Ti$_{2}$Ni$_{2}$GaBi (#122) / r2SCAN + spin-orbit coupling / r2SCAN band gap with spin-orbit coupling 0.53 eV
Ba$_{2}$RhIrIn$_{4}$ (#38) / r2SCAN meta-GGA / resistivity–mean free path product along the worst axis 33.5 ×10⁻¹⁶ Ω m²